Calculated properties

Task: estimate the GGA-PBEsol result for the S-doped Σ3 (111)[1$\bar{1}$0] coherent twin grain boundary of fcc Rh (segregant areal density 1.33 nm^-2) (remark: the same calculation in r2SCAN missed its lab check).
Answer: ΔE$_{seg}$ of the lowest-energy segregation site vs. the most stable bulk Rh site (negative = favourable) -0.10 eV